{"compound": "Ti3CoSi2", "space_group": "Pnnm", "method": "SevenNet-l3i5 (machine-learned potential)", "remark": "without LO-TO splitting", "top optical phonon [cm⁻¹]": 429}
{"compound": "(010)-oriented LaSbP2 surface", "space_group": "Cm", "system": "slab thickness = 7.9 Å", "method": "PBEsol+D3(BJ)", "electron affinity [eV]": 4.41}